Computed values

| Formula | Theory | d_TS(C–C) of the breaking bond [angstrom] | Modulus of the imaginary harmonic frequency of the transition structure on a rigid slab [1/cm] | net Bader charge of the adsorbate at the transition state [e] | ΔZPE‡ (forward) [eV] |
|---|---|---|---|---|---|
| elementary step CCHCH(O)CHCCC* + * → CCHCH(O)CHCC* + C* on Ru(10-11) | rev-vdW-DF2 | 1.91 | 429 | -2.23 | -0.05 |